r2SCAN run on rhombohedral CaRh3Si7 (R-3c) finished: interband ε2 at 0.5 eV = 31, interband ε2 at 0.75 eV = 12, interband ε2 at 1 eV = 14, interband ε2 at 1.25 eV = 16, interband ε2 at 1.5 eV = 21, interband ε2 at 2 eV = 16
r2SCAN run on tetragonal Au2TaAl (P4mm) finished: ε1 at 633 nm = 3.7, dielectric loss factor ε″ at 633 nm wavelength = 23
r2SCAN+rVV10 run on monoclinic C18H16FNO2 (P21) finished: hole eff. mass (b direction) = 9.0 mₑ, a-axis hole mass mh,a = 21 mₑ
r2SCAN with spin–orbit coupling run on tetragonal BaAg2O4 (I41/a) finished: Eg (r2SCAN+SOC) = 1.30 eV
r2SCAN+U run on Fe9Ga7O24 (P1) finished: stiffness matrix element C45 = 0.0 GPa, stiffness matrix element C46 = -1.7 GPa, stiffness matrix element C56 = -1.0 GPa
r2SCAN with spin–orbit coupling run on cubic NiMn2S4 (Fd-3m) finished: Ni orbital magnetic moment (spin quantization axis along a) = 0.076 Bohr magnetons
r2SCAN run on tetragonal Sc4RhZn3 (P4/mmm) finished: L* (CIELAB colour) = 73, CIELAB a* = 2, yellowness (b*) = 4, C* = 4
r2SCAN run on Sr2ZnPtO6 (P21/c) finished: average atomic basin volume of strontium from Bader analysis = 15.7 Å^3, average atomic basin volume of zinc from Bader analysis = 8.1 Å^3, average atomic basin volume of platinum from Bader analysis = 11.0 Å^3, average atomic basin volume of oxygen from Bader analysis = 12.3 Å^3
HSE06 run on triclinic C4H9NOS2 (P-1) finished: calculated smallest direct band-gap energy Eg,dir = 5.71 eV, calculated band gap with SOC = 5.68 eV
r2SCAN run on orthorhombic LaMg10Zn2 (Fmmm) finished: V/N = 22 A^3/atom
r2SCAN+U run on monoclinic BaCrF4 (C2/m) finished: E_VBM − E_VBM(opposite spin) = 3.60 eV, energy of the other spin channel's band edge above the conduction band minimum = 0.30 eV
r2SCAN run on Sc2NiGa8 (P4/mmm) finished: calculated energy band gap = 0.0 eV